First-principles data

| Crystal | Functional | Energy from the start [eV] |
|---|---|---|
| Si: silicon with 4 C added, structure 827dd1 | DFT-r2SCAN | -6.11 |
| HfO2: polar orthorhombic HfO2 with 1 La, 1 O, 1 Y and 2 H added, and 2 Hf removed, in charge state −2, structure cc9711 | PBEsol | -0.05 |
| SiC: 4H-SiC with 3 C and 1 O added, and 2 Si removed, structure 93a7b8 | PBEsol | -6.58 |